Compound  Space group  Functional  Remark  net spin moment [μB/atom]
SmAg3(PO4)3  Fm-3c  DFT-r2SCAN  4f moments left out  0.00
MnCo$_4$Ga$_3$  Im$\bar{3}$m  DFT-PBE  -  0.55
Li$_2$SrGeS$_4$  I$\bar{4}$2m  DFT-HSE06  -  0.00
Mn$_7$TeO$_{12}$  R$\bar{3}$  DFT-r2SCAN  the magnetic order is undecided  1.25
NpZrC$_2$  P4/nmm  DFT-r2SCAN  -  0.00
ordered K$_{0.5}$Na$_{0.5}$Cl  I4$_1$/amd  r2SCAN+rVV10  -  0.00
CsGa$_{25}$Ge$_{23}$Te$_{24}$  R3  r2SCAN+rVV10  -  0.00
Eu(OCN)$_2$  Fdd2  r2SCAN+rVV10  -  1.00
monoclinic Berthollet's salt  -  DFT-r2SCAN  -  0.00
CsMnVO4  P63  r2SCAN+U  -  0.00
TiNbPd  Pnma  DFT-r2SCAN  -  0.00
LiHfSe$_2$  P6$_3$/mmc  DFT-r2SCAN  -  0.21
ferric antimonate  P2$_1$/c  r2SCAN+U  -  0.00
TiCu4Te2  R-3m  rev-vdW-DF2  -  0.14
Rb2Li3Mn3O8  F222  r2SCAN+U  the magnetic order is undecided  0.12
LaTaF$_8$  Cccm  DFT-r2SCAN  -  0.00